Calculated properties

crystal & space group & method & result \\
\hline
AuAgRbBr$_{6}$ & P1, #1 & r2SCAN+rVV10 shifted to the HSE06 gap & RI at 589 nm (42° from the c axis) 1.81; refractive index n at 21° from [100] (λ = 589 nm) 2.41; n(589 nm) at 37° from the b axis 2.76 \\
Pt$_{2}$Y$_{5}$Ge$_{5}$ & C2/m, #12 & r2SCAN meta-GGA & density of states at the Fermi energy 0.32 per eV per atom \\